Ba2ZnF6 (No. 164), uniaxially strained by +1.5% along [0001], zero transverse strain by PBEsol → static dielectric constant κ 17.8
NbMo2C (No. 63) by PBEsol → bulk modulus B0 285 GPa